First-principles data

Compound  Case  Method  Remark  log10 of net reaction events per site per second at 150 °C, disregarding competing reactions  log10 of net reaction events per site per second at 250 °C, disregarding competing reactions  log10 of net reaction events per site per second at 350 °C, disregarding competing reactions
bare tungsten(110)  reaction HfCl4 → HfCl3* + Cl* at a full inhibitor layer of 1,3-dimethylimidazol-2-ylidene (bound by IMe → C5H7N2* + ½ H2; 3.4 per nm²), less one molecule per cell,, 1.48 nm² periodic slab, gas held at 10 Pa  transition-state theory on r²SCAN+rVV10  not checked against measurements; with estimated vibrations  4.2  4.1  4.1